First-principles data

- SnZr$_2$S$_3$Se$_3$ [P3m1, no. 156]: r2SCAN+D3(BJ) lowest zone-center optical phonon frequency (negative if imaginary) 20.46 1/cm